Simulation summary

| compound | symmetry | theory | estimated energy of the trivalent cerium 5d state below the bottom of the conduction band [eV] |
|---|---|---|---|
| Ba3ZnO4 | Pnma | r2SCAN+U, at the ground state's structure | 0.58 |
| Ba3Sc(CO3)F7 | #63 | r2SCAN+U, at the ground state's structure | 1.13 |
| LuYO3 | #62 | r2SCAN+U, at the ground state's structure | 0.70 |
| Gd3BiO4Br4 | Amm2 | r2SCAN+U, at the ground state's structure | 0.43 |
| La2SF4 | P-3m1 | PBEsol, at the ground state's structure | 0.52 |
| Lu2O2(O2) | C2/m | r2SCAN+U, at the ground state's structure | 0.45 |
| KLuMgSe3 | #63 | r2SCAN+U, at the ground state's structure | 0.57 |
| CaSbF5 | Cc | PBEsol, at the ground state's structure | 0.80 |
| Sr2La2O5 | #9 | r2SCAN+U, at the ground state's structure | 0.67 |
| LaSiO3F | #190 | PBEsol, at the ground state's structure | 0.59 |
| LiYI4 | #13 | r2SCAN+U, at the ground state's structure | 0.81 |
| NaYSe2 | #166 | PBEsol, at the ground state's structure | 0.20 |